Computed values

When AgIn(HPO₄)₂ (space group P2₁/c, No. 14) is calculated with DFT (r2SCAN), the bulk modulus K is 72 GPa.